AuNiIn8 (space group C222)
functional: rSCAN
remark: doubtful: the k-mesh, or the interpolation on it, may be too coarse
DOS near EF (about ±0.2 eV): 0.443 states/eV per atom

HgSiN2 (space group P3m1), -2.4% biaxial strain in the (11-20) plane
functional: DFT (PBE)
remark: doubtful
DOS near EF (about ±0.2 eV): 0.057 states/eV per atom
elastic strain energy: 12.32 meV per atom

Mn3Pt (space group P63/mmc), +3% uniaxial strain along [1-100]
functional: DFT-LDA
mean transverse normal strain: -0.745 %

MoWN2 (space group P63/mmc, hexagonal), -1.5% uniaxial deformation along [0001]
functional: r2SCAN meta-GGA
calculated VBM–CBM gap: 0.00 eV

Cd5SSe2Te2 (space group R3m, rhombohedral), ε_biax = -4.5% in the (0001) plane
functional: DFT (PBE)
strain along the (0001) plane normal: 3.802 %

MgGeZn2O4 (space group P-42m, tetragonal)
functional: DFT (PBE)
volume per atom: 13.3 Å^3/atom

InScY2N4 (space group C2/m, monoclinic), ε_biax = -1% in the (100) plane
functional: DFT (PBE)
remark: without LO-TO splitting
highest optical phonon frequency at Γ: 566 cm^-1

GaIn3N4 (space group Pm, monoclinic), [010], [100] shear strain component = +3.6%
functional: GFN1-xTB (tight binding)
remark: without LO-TO splitting
highest optical phonon frequency at Γ: 445 cm^-1

wurtzite MgO (space group P63mc), +2.4% uniaxial strain along [0001]
functional: PBE+D3(BJ)
calculated VBM–CBM gap: 3.59 eV
experiment: unstrained MgO (magnesia, Fm-3m): band gap 7.8 eV

Cu4NbTi (space group Amm2, orthorhombic)
functional: LDA (VWN)
calculated VBM–CBM gap: 0.00 eV

GeZrO3 (space group Pm-3m, cubic)
functional: DFT-LDA
volume per atom: 13.4 Å^3/atom

NiPt3Ti4Ge4 (space group R3m, rhombohedral)
functional: optB88-vdW
calculated VBM–CBM gap: 0.83 eV

AuTe2I (space group Pmma, orthorhombic), [010], [100] shear strain component = +4.5%
functional: DFT (PBE)
elastic strain energy: 0.597 meV per atom
σ_shear: 0.143 GPa

Mn3AlC (space group Pm-3m)
functional: DFT-LDA
magnetic moment: 0.80 μ_B/atom
experiment: saturation moment per atom 0.756 μB

Bi3SbTe6 (space group R3m, rhombohedral), -3% equibiaxial strain in (0001), other strain components zero
functional: DFT-LDA
elastic strain energy: 20.55 meV per atom
avg. in-plane stress (+ = tension): -3.601 GPa

TaSTe (space group P-6m2)
functional: DFT-LDA
DOS near EF (about ±0.2 eV): 1.111 states/eV per atom